Calculations on the reaction C2H3O2* + H2O → AcOH + OH* at a full inhibitor layer of acetic acid (bound by AcOH + OH* → C2H3O2* + H2O; 6.7 per nm²) on amorphous HfO$_2$ surface with an OH density of 6.7 nm⁻² (supercell area 1.19 nm², p$_{gas}$ = 10 Pa) with transition-state theory on ωB97M-V//r2SCAN+rVV10 (remark: r2SCAN+rVV10 missed its lab check on layers' densities and losses; a lower path may exist; an unconfirmed saddle; one patch of a glass that a learned potential made; the top comes before the co-reactant splits; with estimated vibrations) yield an Arrhenius activation energy for reaction from the adsorbed state (250 °C) of 1.20 eV, a log10 of the forward rate constant from the adsorbed state (s⁻¹) at 250 °C of 3.1, a log10(k_−1/s⁻¹) for the reverse step at 250 °C of 11.2 and a log10 γ (γ = reaction probability per collision) at 250 °C of -9.0.